First-principles data

Task: estimate the DFT-PBEsol result for AlNiCoTa (F-43m, No. 216).
Answer: mean density of states in a window of roughly ±0.2 eV centred on EF 0.981 states/eV per atom and average Fermi velocity 2.226 10⁵ m/s